{"compound": "α-cristobalite SiO2(101) with 4.9 single silanols per nm²", "system": "C atom (in C12H34HfN4; bonded to 3 H and N; C-N 1.45 Å) of reacted Hf(NEtMe)4 (turned into C12H34HfN4 (with H2 from the slab, on O)), coverage 0.61 per nm²", "method": "HSE06 ΔSCF on r2SCAN+rVV10 geometries", "remark": "not checked against measurements; other products may be lower", "C 1s CLS (reference: C bound to 3 H and 1 N in gas-phase TEMAHf) [eV]": 1.38}
{"compound": "OH-terminated m-HfO2(-111) (terminal OH: 2.3 nm⁻², bridging OH: 2.3 nm⁻²)", "system": "C atom (bonded to N and 2 C; C-N 1.35 Å, C-C 1.40 to 1.41 Å) of intact adsorbed benzotriazole, coverage 0.76 per nm²", "method": "PBEsol ΔSCF on r2SCAN+rVV10 geometries", "remark": "not checked against measurements", "core-level C 1s binding-energy shift (relative to C bonded to N and 2 C in gaseous benzotriazole, 1.36, 1.39 and 1.41 Å from its heavy neighbours) [eV]": -0.50}
{"compound": "Ru(0001)-(2×2) with 0.25 ML of O in hcp sites", "system": "C atom (in CF; bonded to F, and to 3 Ru of the surface) of reacted CF2 (split into CF (on Ru) and F (on Ru)), coverage 0.99 per nm²", "method": "RPBE ΔSCF on r2SCAN+rVV10 geometries", "remark": "not checked against measurements; other products may be lower", "C 1s CLS relative to C coordinated to 2 F in an isolated CF2 molecule, with the pre-adsorption surface work function added [eV]": -7.84}